Q: What does r2SCAN+rVV10 give for the band of the Ge-H stretch of GeH bonded to Ge and two Si (one mode per cell) at the reacting site after the step PH3(g) → PH2* + H* (at the two atoms of one dimer (bare Ge and bare Ge)) on clean Si(001)-2×1 (2.4 nm² cell) (remark: the product may have lower forms)?
A: The average length of the stretching bonds is 1.537 Å and the k$_{∥}$ (Cartesian, interatomic, along the bond) is 15.3 eV/Å².